Calculated properties

With r2SCAN, we obtain for a Zn atom occupying a Ga lattice site (10-fold site) in cubic YRuGa₃ in Pm3̄m, No. 221 (1-in-18 replacement) a ΔE_sub of 0.48 eV.
Calculations on a Nb atom occupying a Ta lattice site (site 4 of 4) in a sheet of Ta₄WSe₁₀ (1-in-8 replacement) with r2SCAN+SOC yield a work function Φ of 5.45 eV.
With HSEsol, we obtain for the (10-10) surface of MgHf2Ni4Al in P-3m1 (10.7 Å film) a calculated energy gap of 0.00 eV.
With WC, we obtain for a (110) slab of tetragonal Ti₂Pd₂InBi in I4̄2d, No. 122 (film 8.8 angstroms in thickness) a work function Φ of 3.79 eV.